Simulation summary

Compound  Symmetry  System  Functional  Remark  Result
RuCuO₄  Pnc2, No. 30  -  PBEsol+DMFT  -  largest long-lived d-shell local moment in the paramagnetic state 0.325 Bohr magnetons; highest instantaneous on-site magnetic moment of the d electrons 1.738 Bohr magnetons
MnAsS₄  -  tin-on-arsenic substitution in a sheet, 1 in 6  PBEsol+DMFT  -  largest long-lived d-shell local moment in the paramagnetic state 2.603 Bohr magnetons; highest instantaneous on-site magnetic moment of the d electrons 2.944 Bohr magnetons
Hf₆NiSe₂  P-62m, No. 189  (10-10) facet, 12.7 Å film  PBEsol+DMFT  -  largest long-lived d-shell local moment in the paramagnetic state 0.048 Bohr magnetons; highest instantaneous on-site magnetic moment of the d electrons 1.079 Bohr magnetons; quasiparticle mass enhancement factor m*/m_b 1.018
RuFe2Al3  P4/mmm  neutral Ru-on-Al antisite (8-fold site), 24-atom cell  PBEsol+DMFT  -  largest long-lived d-shell local moment in the paramagnetic state 1.130 Bohr magnetons; highest instantaneous on-site magnetic moment of the d electrons 1.993 Bohr magnetons
Nb2MoCo  Fm-3m  -  PBEsol+DMFT  -  largest long-lived d-shell local moment in the paramagnetic state 0.632 Bohr magnetons; highest instantaneous on-site magnetic moment of the d electrons 1.732 Bohr magnetons
Fe₄CoAl  -  (110)-oriented slab, about 8 Å thick  PBEsol+DMFT  -  largest long-lived d-shell local moment in the paramagnetic state 2.383 Bohr magnetons; highest instantaneous on-site magnetic moment of the d electrons 2.674 Bohr magnetons
TiAu₂  I4/mmm, No. 139  magnesium-on-titanium substitution, 1 in 9  PBEsol+DMFT  -  largest long-lived d-shell local moment in the paramagnetic state 0.403 Bohr magnetons; highest instantaneous on-site magnetic moment of the d electrons 1.684 Bohr magnetons
Mg2TiIn3S8  R-3m  -  PBEsol+DMFT  -  largest long-lived d-shell local moment in the paramagnetic state 0.952 Bohr magnetons; highest instantaneous on-site magnetic moment of the d electrons 1.516 Bohr magnetons
Co7Ga  Fm-3m  Sn substituting for Ga, 1 in 4  PBEsol+DMFT  -  largest long-lived d-shell local moment in the paramagnetic state 0.841 Bohr magnetons; highest instantaneous on-site magnetic moment of the d electrons 1.655 Bohr magnetons
RePt₃Fe₄  Fmm2, No. 42  -  PBEsol+DMFT  not the ground state  largest long-lived d-shell local moment in the paramagnetic state 1.411 Bohr magnetons; highest instantaneous on-site magnetic moment of the d electrons 2.232 Bohr magnetons; quasiparticle mass enhancement factor m*/m_b 2.608
Rh₄InSe₈  F-43m, No. 216  iodine-on-selenium substitution (3-fold site), 12.5% I  PBEsol+DMFT  -  largest long-lived d-shell local moment in the paramagnetic state 0.025 Bohr magnetons; highest instantaneous on-site magnetic moment of the d electrons 1.179 Bohr magnetons
LaTiGe  P4/nmm, No. 129  -  PBEsol+DMFT  -  largest long-lived d-shell local moment in the paramagnetic state 0.345 Bohr magnetons; highest instantaneous on-site magnetic moment of the d electrons 1.654 Bohr magnetons; quasiparticle mass enhancement factor m*/m_b 1.206